{"formula": "In2SnTeO8", "sg": "Cmmm", "case": "(010)-oriented surface, 3.5 Å film", "xc": "HSE12s+SOC", "calculated band gap [eV]": 2.71}
{"formula": "TiAuAl", "sg": "I4mm", "xc": "r²SCAN", "unit-cell parameter a [Å]": 2.943, "c-axis length [Å]": 11.20}
{"formula": "germanium", "sg": "P-3m1", "case": "substitutional vanadium, 1 in 36", "xc": "r²SCAN", "remark": "doubtful: the moment doesn't fit the electron count, so bands are partly filled on this k-mesh", "net μ_spin per cell [μ_B]": 2.5, "highest spin moment of any atom [μ_B]": 2.082}
{"formula": "LaZr2Ga2", "sg": "I4/mmm", "case": "(100)-oriented surface, 4.3 Å film", "xc": "GGA-PBEsol", "γ_surf [J/m²]": 1.52}